Computed values

Within r2SCAN, La4PdO7 (space group C2/m, monoclinic) is found to have a b-axis electron effective mass of 0.20 m₀, an effective electron mass at 5° to the a direction of 1.4 m₀ and an effective mass of electrons at an angle of 5° to the normal of the ab plane of 19 m₀.

Within r²SCAN+rVV10, DySBr (space group Pmmn, orthorhombic) is found to have a sulfur electric field gradient (V_zz) of 0.74 ×10²¹ V/m², a S quadrupolar asymmetry parameter η_Q of 0.84, an unsigned quadrupole coupling constant (QCC) of S of 1.25 MHz, a highest-frequency S NQR line of 0.693 MHz, a bromine electric field gradient (V_zz) of -7.99 ×10²¹ V/m² and a Br quadrupolar asymmetry parameter η_Q of 0.35.